DFT results

Calculations on a surface Ru atom (bonded to 9 Ru, and to Cl of the adsorbate; level with the adsorbate-free surface's top heavy atom; one of 7 alike) beside reacted WCl6 (split into Cl4W (on Ru) and 2 × Cl (on Ru)) on clean Ru(0001) (surface coverage 0.99 nm⁻²) with PBEsol ΔSCF on r2SCAN+rVV10 geometries (remark: its lab check passed, but had no case like this; other products may be lower) yield an E_B(Ru 3d5/2) (E_F = 0, calibrated to one experimental line) of 279.76 eV and a Ru 3d5/2 CLS relative to the substrate component of -0.23 eV.